Computed values

Compound & Symmetry & Theory & Remark & Γ-point frequency of the computational cell's topmost phonon branch [1/cm] \\
\hline
LuFeO$_{3}$ & R-3c & DFT-PBEsol & doubtful & 635.1 \\